Calculated properties

We ran r2SCAN on Cu4IrLa (Cmmm, no. 65) and found that its d_NN(Cu–Cu) is 2.47 angstrom, its closest Ir–Cu contact distance is 2.60 angstrom and its closest La–Cu contact distance is 2.97 angstrom. When NaNpRb2S4 (P2/m, no. 10) is calculated with r2SCAN+rVV10, the closest Np–S contact distance is 2.51 angstrom, the closest Na–S contact distance is 2.86 angstrom and the closest Rb–S contact distance is 3.20 angstrom. When CrKO12P4 (C2/m, no. 12) is calculated with r2SCAN+U, the closest P–O contact distance is 1.47 angstrom, the closest Cr–O contact distance is 1.96 angstrom and the closest K–O contact distance is 2.75 angstrom. We ran r2SCAN+rVV10 on Na3Np2Te6Tl (C2/m, no. 12) and found that its closest Np–Te contact distance is 3.08 angstrom, its closest Na–Te contact distance is 3.11 angstrom and its closest Tl–Te contact distance is 3.30 angstrom.